With SevenNet-0 (machine-learned potential), we obtain for a substitutional Sn impurity at the Sb site (Sn_Sb) (site 3 of 3) in Ga4AlAs2Sb3 in Cm (substitution level 1/9) a substitution energy of 0.50 eV.

Calculations on a substitutional B impurity at the C site (B_C) (next to 3 V and 3 Zr) in Zr3VIn2C2 in P3m1 (substitution level 1/8) with PET-OMat-S (machine-learned potential) yield a substitution energy of 0.61 eV.